DFT results

Crystal & Symmetry & Case & Theory & Remark & Result \\
\hline
tetragonal TiNbMoGa & P4mm & Pb_Ga defect, substitution level 1/8 & DFT (PBEsol) & - & density of electronic states g(E) within roughly 0.4 eV on either side of the Fermi level 0.534 states/eV per atom \\
cubic Ca₃GaO & Pm3̄m & In_Ga defect, substitution level 1/8 & r2SCAN meta-GGA & - & density of electronic states g(E) within roughly 0.4 eV on either side of the Fermi level 0.513 states/eV per atom \\
tetragonal Nb₂CrRuN₂ & P4mm & neutral V_N defect (next to 1 Cr and 5 Nb), 24 atoms/cell & r2SCAN meta-GGA & - & density of electronic states g(E) within roughly 0.4 eV on either side of the Fermi level 0.546 states/eV per atom; spin polarization around the Fermi energy 27.24 %; net spin magnetisation per cell 6.373 Bohr magnetons; largest atomic spin magnetic moment 2.522 Bohr magnetons \\
trigonal CoAg & P3m1 & - & DFT (PBEsol) & - & density of electronic states g(E) within roughly 0.4 eV on either side of the Fermi level 0.711 states/eV per atom; spin polarization around the Fermi energy -57.09 %; largest atomic spin magnetic moment 1.777 Bohr magnetons \\
orthorhombic Cu₃Si & Pmmn & neutral V_Cu defect (site 2 of 2), 32 atoms/cell & r2SCAN+D3(BJ) & - & density of electronic states g(E) within roughly 0.4 eV on either side of the Fermi level 0.270 states/eV per atom \\
orthorhombic SrGaBi & Pnma & neutral Ga_Bi defect, 24 atoms/cell & HSE06 hybrid DFT & - & density of electronic states g(E) within roughly 0.4 eV on either side of the Fermi level 0.211 states/eV per atom \\
cubic Ba₂TiNbO₆ & Fm3̄m & neutral Hᵢ defect, 30 atoms/cell & DFT (PBEsol) & - & density of electronic states g(E) within roughly 0.4 eV on either side of the Fermi level 0.243 states/eV per atom \\
cubic Mn₂₃C₆ & Fm3̄m & Ti_Mn defect (12-fold site), substitution level 1/23 & DFT (PBEsol) & doubtful & density of electronic states g(E) within roughly 0.4 eV on either side of the Fermi level 1.156 states/eV per atom; spin polarization around the Fermi energy 2.50 %; net spin magnetisation per cell 6.504 Bohr magnetons; largest atomic spin magnetic moment 1.274 Bohr magnetons \\
monoclinic Sn₂Si₅C & Pm & - & TM & - & density of electronic states g(E) within roughly 0.4 eV on either side of the Fermi level 0.227 states/eV per atom \\
Zr2InC & R-3m & Mg substituting for In, 1 in 7 & MS1 & - & density of electronic states g(E) within roughly 0.4 eV on either side of the Fermi level 0.376 states/eV per atom \\
trigonal Ti₆CN & P3̄1c & neutral V_C defect, 48 atoms/cell & HSEsol & doubtful: the average over energy may be far from the value at the Fermi level itself, and can even change the other way & density of electronic states g(E) within roughly 0.4 eV on either side of the Fermi level 0.524 states/eV per atom \\
monoclinic HfMoSn₂Se₈ & C2/m & - & HSE06 hybrid DFT & not the ground state & density of electronic states g(E) within roughly 0.4 eV on either side of the Fermi level 0.185 states/eV per atom; spin polarization around the Fermi energy 27.11 %; largest atomic spin magnetic moment 1.610 Bohr magnetons \\
monoclinic Hf₂TaSe₃Te₃ & Cm & neutral V_Te defect (next to 2 Hf and 1 Ta), 27 atoms/cell & r2SCAN meta-GGA & - & density of electronic states g(E) within roughly 0.4 eV on either side of the Fermi level 0.446 states/eV per atom \\
rhombohedral Nb₃Mo₃SnGe & R3 & neutral Nᵢ defect, 32 atoms/cell & HSE06 hybrid DFT & - & density of electronic states g(E) within roughly 0.4 eV on either side of the Fermi level 0.334 states/eV per atom \\
Ta4W2Mo3 & P-3m1 & Ti substituting for Mo (8-fold site), 1 in 12 & DFT (PBEsol) & - & density of electronic states g(E) within roughly 0.4 eV on either side of the Fermi level 0.684 states/eV per atom \\
tetragonal Ta₂Se & P4/nmm & - & vdW-DF-cx & - & density of electronic states g(E) within roughly 0.4 eV on either side of the Fermi level 0.573 states/eV per atom \\